diffusion of the interstitial B along the coincidence interface of tetragonal WSi2(110) with Ti-terminated TiN(111), 4:9 supercell match, relative rotation 0.2°, with the strain (1.2% and 0.4%) applied to TiN by r²SCAN (remark: this method missed its lab check; an idealized interface) → segregation energy relative to the same defect in bulk WSi2 (negative = favourable) -2.19 eV
diffusion of the interstitial O along the (103)[010] symmetric tilt grain boundary in C11b WSi2 by PBEsol (remark: not checked against measurements) → segregation energy relative to the same defect in bulk WSi2 (negative = favourable) -1.29 eV